{"compound": "Ga2S3", "space_group": "R-3m", "method": "r2SCAN+D4", "formation energy [eV per atom]": -0.7, "lab value": "Ga2S3 (Cc): formation enthalpy -516.3 kJ/mol, or -1.07 eV/atom (298 K)"}
{"compound": "ScIn3N4", "space_group": "Cm", "method": "r²SCAN", "formation energy [eV per atom]": -0.5}
{"compound": "orthorhombic LaRhCu", "space_group": "Pnma, No. 62", "method": "r²SCAN", "formation energy [eV per atom]": -0.5}
{"compound": "AgCuHgGeTe4", "space_group": "I-4", "method": "r²SCAN", "formation energy [eV per atom]": -0.1}
{"compound": "tetragonal Sc20Si4NS16", "space_group": "P-4, No. 81", "system": "without spin polarization", "method": "r²SCAN", "formation energy [eV per atom]": -1.8}
{"compound": "triclinic LiScB2O5", "space_group": "P-1, No. 2", "method": "HSE06", "formation energy [eV per atom]": -2.8}
{"compound": "hexagonal MoCr47C48", "space_group": "P-62m, No. 189", "method": "GGA-PBEsol", "formation energy [eV per atom]": -0.1}
{"compound": "orthorhombic Y2Zn3", "space_group": "Cmcm, No. 63", "method": "r2SCAN+rVV10", "formation energy [eV per atom]": -0.4}
{"compound": "Sc3ZrBN3", "space_group": "Pm-3m", "method": "r²SCAN", "formation energy [eV per atom]": -1.5}
{"compound": "rhombohedral SrNi4O8", "space_group": "R-3m, No. 166", "method": "HSE06", "formation energy [eV per atom]": -1.3}
{"compound": "monoclinic SbP3O9", "space_group": "Cc, No. 9", "method": "HSE06", "formation energy [eV per atom]": -2.0}
{"compound": "SrUF6", "space_group": "Fm-3m", "method": "r2SCAN+rVV10", "formation energy [eV per atom]": -4.0}
{"compound": "orthorhombic LaSc2Si4", "space_group": "Immm, No. 71", "method": "r²SCAN", "formation energy [eV per atom]": -0.8}
{"compound": "orthorhombic CsIOF4", "space_group": "Pnma, No. 62", "method": "r²SCAN", "formation energy [eV per atom]": -1.9}
{"compound": "monoclinic Ca2LaTaO6", "space_group": "Pc, No. 7", "method": "HSE06", "formation energy [eV per atom]": -3.3}
{"compound": "MgHf2N3", "space_group": "Pnma", "method": "r2SCAN+rVV10", "formation energy [eV per atom]": -1.8}
{"compound": "rhombohedral Ag7In6", "space_group": "R-3m, No. 166", "method": "r²SCAN", "formation energy [eV per atom]": 0.0}
{"compound": "Hg24Zn7NbSe32", "space_group": "I-42m", "method": "r2SCAN+rVV10", "formation energy [eV per atom]": -0.4}
{"compound": "hexagonal KPt3Si", "space_group": "P6/mmm, No. 191", "method": "r²SCAN", "formation energy [eV per atom]": -0.5}
{"compound": "rhombohedral Dy2Fe17C3", "space_group": "R-3m, No. 166", "method": "r²SCAN", "formation energy [eV per atom]": -0.1}
{"compound": "orthorhombic Cu2SiSe2S", "space_group": "Cmc2_1, No. 36", "method": "r2SCAN+rVV10", "formation energy [eV per atom]": -0.4}
{"compound": "tetragonal CuZn2InSe4", "space_group": "I-42m, No. 121", "method": "r²SCAN", "formation energy [eV per atom]": -0.7}
{"compound": "tetragonal Cu5S4", "space_group": "I-42m, No. 121", "method": "r²SCAN", "formation energy [eV per atom]": -0.3}
{"compound": "orthorhombic GdIrSb", "space_group": "Pnma, No. 62", "method": "r2SCAN+rVV10", "formation energy [eV per atom]": -1.0}